Simulation summary

Q: What does HSE06@PBE give for a (110) film of ZnSe (about 12 Å thick, with S for the outermost Se)?
A: The computed lowest direct band-gap energy E_dir is 2.713 eV.

Q: What does PBE give for ScYN2 [P4/nmm, no. 129]?
A: The single-crystal elastic constant C44 is 134.6 GPa, the VRH Poisson's ratio is 0.196, the polycrystalline longitudinal sound velocity is 8.219 km s⁻¹, the S-wave velocity of the polycrystalline material is 5.057 km s⁻¹ and the Debye temperature from elastic constants is 702.1 K.

Task: estimate the PET-OMat-S (machine-learned potential) result for the cubic scandium nitride (110) surface (slab thickness = 11.1 Å).
Answer: E_surf 2.68 J m⁻²

Q: What does MACE-MPA-0 (machine-learned potential) give for the monoclinic tungsten diphosphide (100) surface (slab thickness = 7.4 Å)?
A: The E_surf is 1.59 J m⁻².

Q: What does LDA give for RhAl3 [Pm-3m]?
A: The D(E) averaged from about 0.2 eV below to about 0.2 eV above E_F is 0.320 states/eV per atom.

Task: estimate the PBEsol result for the (10-10) surface of WN [P63mc] (10.1 Å film).
Answer: D(E) averaged from about 0.4 eV below to about 0.4 eV above E_F 0.622 states/eV per atom

Task: estimate the vdW-DF-cx result for InCuSTe [R3m, no. 160].
Answer: D(E) averaged from about 0.2 eV below to about 0.2 eV above E_F 0.282 states/eV per atom and average v_F 3.488 10⁵ m/s

In the lab, bulk Nb2O5 (amorphous) shows a band gap of 3.4 eV.
Q: What does PBE give for a (010)-oriented surface of Nb2O5 (niobium pentoxide) [Pmmn, no. 59] (slab thickness = 6.4 Å)?
A: The computed energy band gap is 1.98 eV.

Q: What does r2SCAN give for neutral antisite carbon on the silicon sublattice in alpha-Ti3C2Si (48-atom supercell, referenced to the pure elements) (remark: doubtful: it includes the strain energy of another functional's geometry)?
A: The E_form is 2.55 eV.

Q: What does PBE give for a substitutional oxygen impurity at the nitrogen site (next to 3 In and 3 Sc) in In2Sc2YN5 [Cm, no. 8] (on 1 of 15 sublattice sites)?
A: The computed maximum gap around the Fermi energy is 1.312 eV and the computed HOMO-LUMO energy gap ΔE_HL is 0.000 eV.

Q: What does LDA give for the NiCoSi4 (10-10) surface [R-3m, no. 166] (slab thickness = 5.4 Å) (remark: doubtful: it includes the strain energy of another functional's geometry)?
A: The E_surf is 2.13 J m⁻².

Q: What does r2SCAN give for the (001) surface of MoSi [P213] (9.8 Å film)?
A: The D(E) averaged from about 0.2 eV below to about 0.2 eV above E_F is 0.677 states/eV per atom.

Q: What does LDA give for GeSi2N4 [R3m, no. 160]?
A: The a-axis lattice constant is 5.551 Å, the unit-cell edge length c is 13.67 Å, the mass density is 5.048 g/cm³, the average nearest-neighbor distance ⟨d_NN⟩ is 1.836 Å and the average nearest-neighbor distance around Ge (CN = 4) is 1.893 Å.

Q: What does r2SCAN give for the (0001) surface of α-Ga2O3 [R-3c] (9.0 Å film)?
A: The E_surf is 1.27 J m⁻².

Task: estimate the PBEsol result for hexagonal lanthanum chloride.
Answer: average volume per atom 25.8 Å³/atom

Task: estimate the LDA result for a neutral O vacancy (1-fold site) in α-VSO5 [P4/n] (28-atom cell, from the pure elements) (remark: doubtful: it includes the strain energy of another functional's geometry).
Answer: E_form 3.54 eV

Measurements on bulk CaSb2O6 (layered structure, P-31m) find a band gap of 3.6 eV.
Task: estimate the PBE+D3(BJ) result for the PbSb2O6-type calcium metaantimonate (11-20) surface [P-31m, no. 162] (slab thickness = 10.6 Å).
Answer: computed energy band gap 1.91 eV

Task: estimate the LDA+U result for MgZnV2F10 [C2] (remark: doubtful).
Answer: orientationally averaged effective hole mass (harmonic average) 5.615 mₑ

Q: What does WC give for a (001) film of CuSr2O4 (film thickness ~12 Å, plane indexed on the ordered lattice)?
A: The computed energy band gap is 0.00 eV.

Q: What does r2SCAN give for a (001) film of CaMoO4 (calcium molybdate) (~8 Å thick, outermost O replaced by S)?
A: The ionization potential (IP) is 6.78 eV.

Measurements on SiO2 (phase not stated) find an electron affinity of 0.9 eV.
Task: estimate the HSE06@PBE result for a (001)-oriented surface of stishovite (silica) [P42/mnm, no. 136] (slab thickness = 8.1 Å).
Answer: E_vac − E_CBM 3.65 eV

Q: What does PBE give for the (100) surface of YScAlN3 [C2/m] (4.8 Å film)?
A: The E_surf is 2.27 J m⁻².

Q: What does PBEsol give for a neutral germanium vacancy (site 2 of 2) in Sn3CGe2 [P3m1, no. 156] (periodic cell with 24 atoms)?
A: The D(E) averaged from about 0.4 eV below to about 0.4 eV above E_F is 0.314 states/eV per atom.

Q: What does PET-OMat-S (machine-learned potential) give for a neutral germanium vacancy in ordered ZrGe0.5Si0.5S [P-4m2, no. 115] (24-atom supercell, referenced to the pure elements)?
A: The E_form is 1.90 eV.

Q: What does PBEsol give for InAl2Ga3N6 [P31m, no. 157]?
A: The electron effective mass m* is 0.20 mₑ.

Task: estimate the PBE result for Ru2CoNiAl4 [R-3m] (remark: doubtful).
Answer: D(E) averaged from about 0.4 eV below to about 0.4 eV above E_F 0.238 states/eV per atom

Q: What does PBE give for the (010) surface of InGa2As3 [Imm2] (12.5 Å film)?
A: The ionization potential (IP) is 4.89 eV.

Task: estimate the BLYP result for the (110) surface of MnPtSb [F-43m] (8.8 Å film).
Answer: E_vac − E_F 4.21 eV

Task: estimate the r2SCAN result for the rock-salt scandium monosulfide (110) surface (slab thickness = 5.5 Å).
Answer: average nearest-neighbor distance ⟨d_NN⟩ 2.532 Å, distance between the top and bottom atomic planes of the slab 3.794 Å and minimum atomic pair distance r_min 2.445 Å

Q: What does LDA give for InScO3 [R3c, no. 161]?
A: The lowest optical phonon frequency at Γ (imaginary shown as negative) is 146.4 1/cm, the mean high-frequency relative permittivity is 4.755, the directionally averaged long-wavelength refractive index is 2.181 and the linear birefringence (e-ray index minus o-ray index) is -0.070.

Q: What does LDA give for I substituting for Te (site 1 of 4) in HgZn3S2Te2 [P3m1] (1 in 12) (remark: doubtful)?
A: The total magnetization of the cell is 0.000 μB and the maximum atom-resolved spin moment is 0.000 μB.

Q: What does LDA give for the (11-20) surface of CuPt-ordered InGaAs2 [R3m] (6.3 Å film)?
A: The E_vac − E_CBM is 4.72 eV.